Simulation summary

Σ73 (1 1 12)[1-10] symmetric tilt grain boundary in bcc Mo | RPBE (remark: the same calculation in r2SCAN missed its lab check; may depend on the cell's size) | GB energy: 1.465 J/m^2
Σ5 (001) twist grain boundary in diamond-cubic C | r2SCAN (remark: not checked against measurements) | GB energy: 4.887 J/m^2 | excess volume per unit area: 0.33 angstrom